Simulation summary

Task: estimate the r²SCAN result for Sn2SiSe3S (Cc).
Answer: volume per atom 29.3 Å³/atom

Q: What does HSE06 give for Ag1 Mn1 Na1 Te2 (Cm, monoclinic) (at 1.5 GPa)?
A: The calculated band gap is 1.89 eV.

Q: What does r²SCAN give for Ge3 Zr5 (P63/mcm, hexagonal) (-1% biaxial strain in the (0001) plane)?
A: The electronic DOS in a window of about ±0.4 eV centered on the Fermi energy is 0.498 states/eV per atom, the strain energy per atom is 4.250 meV/atom and the mean in-plane stress (negative in compression) is -3.409 GPa.

Q: What does DD-r2SCANH give for C8H10ClNO (P-1, triclinic)?
A: The calculated band gap is 5.50 eV.

Task: estimate the LDA result for AgNi2SbTe4 (I-42m).
Answer: electronic DOS in a window of about ±0.2 eV centered on the Fermi energy 0.691 states/eV per atom

Q: What does r²SCAN give for Fe4 Re1 V5 (P4/mmm, tetragonal) (remark: doubtful)?
A: The lowest Γ-point phonon frequency excluding acoustic modes (imaginary reported as negative) is 71.32 cm-1.

Task: estimate the MACE-MPA-0 (machine-learned potential) result for Al1 Pd4 Zn3 (I4/mmm, tetragonal) (remark: doubtful: it relaxed to a cell whose proportions differ from the given one's by over 8%).
Answer: Voigt–Reuss–Hill shear modulus 25.49 GPa, VRH Young's modulus 71.85 GPa, elastic constant C11 205.7 GPa, elastic constant C12 59.69 GPa, elastic constant C13 131.1 GPa and elastic constant C33 132.7 GPa

Q: What does HSE06+D3 give for At1 Cl3 Si1 (Pmn21, orthorhombic) (on the lattice of SiBr3At)?
A: The calculated smallest direct gap is 4.882 eV.

Q: What does BEEF-vdW give for Al4 La1 Os1 (Pmma, orthorhombic) (+2.4% biaxial strain in the (010) plane)?
A: The electronic DOS in a window of about ±0.4 eV centered on the Fermi energy is 0.424 states/eV per atom and the mean in-plane stress (negative in compression) is 3.106 GPa.

Task: estimate the MACE-MPA-0 (machine-learned potential) result for Al2 Cu1 Ir2 Mn1 Zr2 (Fmm2, orthorhombic) (+0.75% biaxial strain in the (100) plane).
Answer: volume per atom 15.7 Å³/atom

Task: estimate the LDA result for Fe2 Ni3 Pd3 (Pmmm, orthorhombic) (-2% biaxial strain in the (001) plane).
Answer: volume per atom 11.8 Å³/atom

Task: estimate the OFR2 result for Al5 Co1 Ru5 Ti1 (I-4m2, tetragonal).
Answer: electronic DOS in a window of about ±0.4 eV centered on the Fermi energy 0.678 states/eV per atom